Calculated properties

4H-SiC [P63mc], C on Si's site next to a vacancy of Si, 4H polytype, charge -3, spin 1/2, on the hexagonal site of Si and the quasi-cubic site of Si, about Cs symmetry, nucleus: C with 4 C at 1.57 to 1.69 Å, part of the defect, 1.57 Å from the atom with the most spin by r2SCAN on HSE06 geometries → Voronoi spin population of the atom -0.017 electrons
diamond cubic Si [Fd-3m], vacancy of Si next to interstitial O, charge -1, spin 1/2, about C2v symmetry, nucleus: Si with 4 Si at 2.35 to 2.36 Å, 3.94 Å from the atom with the most spin, mean of 4 alike by HSE06 → Voronoi spin population of the atom 0.018 electrons, atomic s spin population ρ<sub>s</sub> (PAW sphere) 0.002 electrons, local p-channel spin population (PAW-sphere projection) 0.006 electrons, atomic d spin population ρ<sub>d</sub> (PAW sphere) 0.001 electrons
monoclinic hafnia, Al-H pair (Al<sub>Hf</sub>–H<sub>i</sub>), charge -1, spin 1/2, about C1 symmetry, nucleus: Hf with 7 O at 2.06 to 2.28 Å, 3.27 Å from the atom with the most spin by PBEsol on HSE06 geometries (remark: this charge is never the stable one) → Voronoi spin population of the atom 0.095 electrons